Simulation summary

1. BaSr5SPo3Te2 [Cm]: DFT-PBEsol (remark: doubtful) me* 0.35 m0
2. V3GaO8 [Cm]: SevenNet-l3i5 (machine-learned potential) minimum optical phonon frequency ω_min at the Γ point (imaginary modes negative) 97.08 cm⁻¹